{"compound": "Sr2HfAlO6", "space_group": "Fm-3m", "method": "PBEsol", "density of states within about 0.4 eV of the Fermi level [states/eV per atom]": 0.519}
{"compound": "Ca2Cu3", "space_group": "P-3m1", "method": "HSE06", "calculated band gap [eV]": 0.0}
{"compound": "ScCo2In", "space_group": "P4/mmm", "system": "neutral In-on-Sc antisite (InSc), pure-element reservoirs, 32-atom supercell", "method": "r2SCAN", "formation energy [eV]": 1.3}
{"compound": "Ba3GeO", "space_group": "Pnma", "system": "(100) surface, 11.3 Å film", "method": "r2SCAN", "mean distance to the nearest neighbour [Å]": 2.797, "distance between the film's outermost nuclei [Å]": 10.37, "shortest distance between two atoms [Å]": 2.520}
{"compound": "MnCoPtGa", "system": "film with its surfaces parallel to the (110) planes, approximately 8 Å thick, with Ir on the outermost Co sites", "method": "PBEsol+DMFT", "largest lasting moment of a d shell in the paramagnet [μB]": 3.921, "largest instantaneous moment of a d shell [μB]": 4.024}
{"compound": "CoNi3Cu4", "space_group": "P-4m2", "system": "Mn atom occupying a Co lattice site (MnCo), 1 in every 4 substituted", "method": "PBEsol", "density of states within about 0.4 eV of the Fermi level [states/eV per atom]": 0.967, "spin polarisation near the Fermi level [%]": -45.20, "net spin moment of the cell [μB]": 12.66, "largest spin moment on one atom [μB]": 3.324}
{"compound": "SrMoF6", "space_group": "R-3", "system": "O atom occupying a F lattice site (OF), with 16.7% oxygen", "method": "HSE06", "net spin moment of the cell [μB]": 1, "largest spin moment on one atom [μB]": 0.536}
{"compound": "HfVGe", "space_group": "P4/nmm", "method": "PBEsol", "formation energy [eV/atom]": -0.7}
{"compound": "AuAg12Sn3", "space_group": "Amm2", "system": "Zn atom occupying a Sn lattice site (ZnSn) (site 1 of 2), 1 in every 6 substituted", "method": "WC", "density of states within about 0.4 eV of the Fermi level [states/eV per atom]": 0.296}
{"compound": "BaPdTe", "space_group": "I41md", "method": "PBEsol", "lowest optical phonon at the zone centre (negative if imaginary) [cm⁻¹]": 47.42}
{"compound": "TaV5Si2", "space_group": "P-4m2", "method": "r2SCAN", "density of states within about 0.4 eV of the Fermi level [states/eV per atom]": 1.130, "shear modulus (Hill average) [GPa]": 65.11, "Young's modulus (Hill average) [GPa]": 176.5, "energy of mixing from V3Si and Ta3Si in the Pm-3n structure [meV/atom]": 32.83, "Poisson's ratio (Hill average)": 0.355, "longitudinal speed of sound in a polycrystal [km/s]": 6.182}
{"compound": "strontium metavanadate", "space_group": "C2/m", "method": "HSE06", "remark": "doubtful: it includes the strain energy of another functional's geometry", "formation energy [eV/atom]": -2.6}
{"compound": "cobaltite (cobalt arsenic sulfide)", "system": "Te atom occupying an As lattice site (TeAs), 1 in every 8 substituted", "expt.": "undoped CoAsS (cobaltite, Pca21): band gap 0.6 eV (298 K)", "method": "HSEsol", "calculated widest gap near the Fermi level [eV]": 0.906, "calculated gap between filled and empty levels [eV]": 0.000, "net spin moment of the cell [μB]": 1, "largest spin moment on one atom [μB]": 0.376}
{"compound": "Hf5In", "space_group": "P-62m", "system": "(10-10) surface, 9.4 Å thick film", "method": "r2SCAN", "surface energy [J/m2]": 2.2}
{"compound": "BaAuGa2", "system": "film with its surfaces parallel to the (001) planes, film thickness ~14 Å, plane indexed on the ordered lattice", "method": "PBEsol", "density of states within about 0.2 eV of the Fermi level [states/eV per atom]": 0.561}
{"compound": "La2AgP2O", "space_group": "C2/m", "system": "(110) surface, 4.0 Å thick film", "method": "r²SCAN+D3(BJ)", "calculated smallest direct gap [eV]": 0.820}
{"compound": "B5P2AsSb2", "space_group": "R3m", "system": "Sn atom occupying a Sb lattice site (SnSb) (site 2 of 2), 1 in every 6 substituted", "method": "r2SCAN", "lattice constant a [Å]": 3.441, "lattice constant c [Å]": 42.67, "mean distance from the doped site to its 4 nearest neighbours [Å]": 2.222, "change in volume per atom [%]": -0.247}
{"compound": "PtPdCu2", "space_group": "Fm-3m", "system": "(110) surface, 6.3 Å film", "method": "HSE06", "remark": "doubtful", "density of states within about 0.2 eV of the Fermi level [states/eV per atom]": 0.531}
{"compound": "Ba8CuGa2", "space_group": "C2/m", "system": "(110) surface, 10.8 Å film", "method": "vdW-DF3-opt2", "density of states within about 0.2 eV of the Fermi level [states/eV per atom]": 1.279}
{"compound": "YRuSi", "space_group": "P4/nmm", "system": "(100) surface, 6.2 Å thick film", "method": "HISS", "density of states within about 0.2 eV of the Fermi level [states/eV per atom]": 0.551}
{"compound": "ordered Fe5Co6Al0.5In0.5", "space_group": "C2/m", "method": "PBEsol+DMFT", "largest lasting moment of a d shell in the paramagnet [μB]": 2.501, "largest instantaneous moment of a d shell [μB]": 2.732}
{"compound": "Cu2HgSiS2Te2", "space_group": "Fmm2", "method": "r2SCAN", "remark": "doubtful: a reported test of magnetic order or of stability may not show what is said of it", "calculated band gap [eV]": 0.2}
{"compound": "Ba3Zn4Ge2", "space_group": "C2/m", "system": "(110) surface, 8.2 Å thick film", "method": "r2SCAN", "work function [eV]": 3.0}
{"compound": "Cu2Ti3O8", "space_group": "C2/m", "system": "Sb atom occupying a Ti lattice site (SbTi) (site 1 of 2), 1 in every 6 substituted", "method": "EV93", "remark": "not the ground state", "calculated gap between filled and empty levels [eV]": 0.000}